Ti$_{2}$CoCu in P4mm, #99, neutral point defect V$_{Ti}$ (site 3 of 6), 48-atom supercell; DFT (PBEsol); density of states within about 0.4 eV of the Fermi level 1.011 states/eV per atom; spin polarisation near the Fermi level -3.94 %; net spin moment of the cell 3.266 μB; largest spin moment on one atom 0.673 μB
Zr$_{3}$CN in Imm2, #44; DFT-LDA; density of states within about 0.4 eV of the Fermi level 0.445 states/eV per atom
Ru2B3 in P63/mmc, Ni substituting for Ru, 1 in 16; r²SCAN+rVV10; density of states within about 0.4 eV of the Fermi level 0.219 states/eV per atom
RuAgO4 in C2/c, neutral Ru vacancy, 24-atom cell; TM (remark: doubtful: the average over energy may be far from the value at the Fermi level itself, and can even change the other way); density of states within about 0.4 eV of the Fermi level 0.537 states/eV per atom
Mg3Ga13 in Amm2; MS-B86bl (remark: doubtful); density of states within about 0.4 eV of the Fermi level 0.400 states/eV per atom
Hf$_{3}$AlC in Cmcm, #63, point defect S$_{C}$, substituted fraction x = 1/6; DFT (r2SCAN); density of states within about 0.4 eV of the Fermi level 0.504 states/eV per atom
Pt$_{6}$PbAl in P4/mmm, #123; mBEEF; density of states within about 0.4 eV of the Fermi level 0.431 states/eV per atom
CuAu2Te4 in C2/m; GAM; density of states within about 0.4 eV of the Fermi level 0.510 states/eV per atom
Mg$_{2}$Sc$_{2}$Ir$_{4}$B in I4/mmm, #139, point defect Al$_{Mg}$, substituted fraction x = 1/8; DFT (PBEsol); density of states within about 0.4 eV of the Fermi level 0.303 states/eV per atom
PdRu$_{6}$ in C2/m, #12; SG4; density of states within about 0.4 eV of the Fermi level 1.082 states/eV per atom
La$_{5}$Ag$_{2}$Zn in I4/mcm, #140; vdW-DF3-opt1; density of states within about 0.4 eV of the Fermi level 1.198 states/eV per atom
Ta$_{4}$SeS$_{11}$ in Pm, #6; vdW-DF-C09; density of states within about 0.4 eV of the Fermi level 0.171 states/eV per atom
La$_{4}$Bi$_{2}$AsN$_{2}$ in C2/m, #12; rev-vdW-DF2; density of states within about 0.4 eV of the Fermi level 0.346 states/eV per atom
Zr2Pd2Ag2InAl in P-4m2, neutral Al-on-In antisite, 32-atom cell; rev-vdW-DF2; density of states within about 0.4 eV of the Fermi level 0.433 states/eV per atom
Pd7SnGe2 in Fmmm, Ag substituting for Pd (11-fold site), 1 in 21; DFT-LDA; density of states within about 0.4 eV of the Fermi level 0.355 states/eV per atom
Ag$_{3}$In in Fmmm, #69; DFT (PBEsol) (remark: doubtful); density of states within about 0.4 eV of the Fermi level 0.320 states/eV per atom
La$_{2}$Pd$_{4}$NiSb$_{3}$ in P$\bar{4}$m2, #115; r²SCAN-L; density of states within about 0.4 eV of the Fermi level 0.791 states/eV per atom
UAsS in I4/mmm, neutral As vacancy, 30-atom cell; rVV10; density of states within about 0.4 eV of the Fermi level 1.532 states/eV per atom; spin polarisation near the Fermi level 67.76 %; largest spin moment on one atom 1.837 μB
Mg$_{2}$Y$_{3}$ in P4/mmm, #123, neutral point defect Y$_{Mg}$ (site 1 of 2), 40-atom supercell; DFT (r2SCAN); density of states within about 0.4 eV of the Fermi level 1.190 states/eV per atom
MnAuSe$_{4}$ in P2/m, #10, point defect Br$_{Se}$ (next to 2 Au and 1 Mn), 25% Br doping; DFT (PBEsol); density of states within about 0.4 eV of the Fermi level 0.488 states/eV per atom; spin polarisation near the Fermi level -15.76 %; net spin moment of the cell 1.935 μB; largest spin moment on one atom 2.180 μB
Fe$_{7}$Co in Pmmm, #47, neutral point defect V$_{Co}$, 32-atom supercell; DFT (PBEsol); density of states within about 0.4 eV of the Fermi level 0.931 states/eV per atom; spin polarisation near the Fermi level 20.96 %; net spin moment of the cell 67.84 μB; largest spin moment on one atom 2.564 μB
ZrGe in Pnma, Sb substituting for Ge, 1 in 16; DFT-LDA; density of states within about 0.4 eV of the Fermi level 0.348 states/eV per atom
Ba$_{4}$In$_{4}$As$_{3}$P in Pm, #6; DFT (r2SCAN); density of states within about 0.4 eV of the Fermi level 0.178 states/eV per atom; energy of mixing from BaInP and BaInAs in the Pnma structure 1.205 meV/atom
Fe$_{12}$PtPd$_{3}$ in Im$\bar{3}$m, #229, point defect Cd$_{Pd}$, substituted fraction x = 1/6; DFT (PBEsol); density of states within about 0.4 eV of the Fermi level 1.149 states/eV per atom; spin polarisation near the Fermi level -42.32 %; net spin moment of the cell 65.37 μB; largest spin moment on one atom 2.679 μB
CaY$_{2}$Pd in P4/mmm, #123, neutral point defect V$_{Pd}$, 32-atom supercell; DFT (PBEsol); density of states within about 0.4 eV of the Fermi level 1.212 states/eV per atom
CrB-type YSi in Cmcm; DFT (r2SCAN); density of states within about 0.4 eV of the Fermi level 0.490 states/eV per atom
Ag$_{3}$Cu$_{4}$ in R3, #146, neutral point defect V$_{Cu}$ (site 2 of 2), 28-atom supercell; hybrid DFT (HSE06); density of states within about 0.4 eV of the Fermi level 0.232 states/eV per atom
LaIr2GeSi in I4mm, neutral Ir vacancy, 25-atom cell; DFT (PBEsol); density of states within about 0.4 eV of the Fermi level 0.435 states/eV per atom
TaWMoP$_{3}$ in Pmm2, #25, neutral point defect V$_{Ta}$ (site 2 of 2), 48-atom supercell; hybrid DFT (HSE06); density of states within about 0.4 eV of the Fermi level 0.304 states/eV per atom
Sr$_{3}$Pt in P312, #149, point defect Au$_{Pt}$, substituted fraction x = 1/6; HSEsol+SOC; density of states within about 0.4 eV of the Fermi level 0.556 states/eV per atom
SrCuNiP$_{2}$ in I$\bar{4}$m2, #119, point defect Zn$_{Ni}$, substituted fraction x = 1/5; hybrid DFT (HSE06); density of states within about 0.4 eV of the Fermi level 0.181 states/eV per atom
Fe7B3 in P63mc, S substituting for B, 1 in 12; DFT (PBEsol); density of states within about 0.4 eV of the Fermi level 0.854 states/eV per atom; spin polarisation near the Fermi level -14.99 %; net spin moment of the cell 48.27 μB; largest spin moment on one atom 1.963 μB